We ran GGA-PBEsol on Cs2HgCl4 in P21 and found that its shortest Cs nearest-neighbour distance is 3.403 Å and its largest Cs–ligand distance in the first coordination shell is 4.334 Å.